DFT results

r²SCAN+D3(BJ)-ATM gives Ba₃WO₆ in C2/m an average electron effective mass of 0.76 m_0.
PBEsol+D3(BJ)-ATM predicts that Mg₂Sc₂N₂SO in I4/mmm has an average electron effective mass of 0.24 m_0.
DFT (r2SCAN) predicts that CaCu2SiS4 in I-42m (remark: doubtful: two programs disagree under PBEsol) has an average electron effective mass of 0.93 m_0.
hybrid DFT (HSE06) gives MgHgZn₂Te₃Se in Cm an average electron effective mass of 0.12 m_0.
r²SCAN+D3(BJ)-ATM gives CdSnPAs in I2₁2₁2₁ an average electron effective mass of 0.04 m_0.
DFT (r2SCAN) gives Ba₂Ag₅BiS₆ in C2/m an average electron effective mass of 0.60 m_0.
SCAN gives GaAl₅As₅Sb in P3m1 an average electron effective mass of 0.10 m_0.
DFT (r2SCAN) gives CaZnBr2 in R-3m an average electron effective mass of 0.57 m_0.
mTASK predicts that Cd₂Zn₂Se₃Te in R3m has an average electron effective mass of 0.16 m_0.
MVS gives Al₂B₄AsP₃Sb₂ in Cm (remark: doubtful) an average electron effective mass of 0.33 m_0.
DFT-LDA gives ordered Cd₀.₂₅Mg₀.₇₅O in Cmmm an average electron effective mass of 0.29 m_0.
r²SCAN+D3(BJ) predicts that TiAs₂O₆F₂ in P3̄m1 (remark: doubtful) has an average electron effective mass of 1.03 m_0.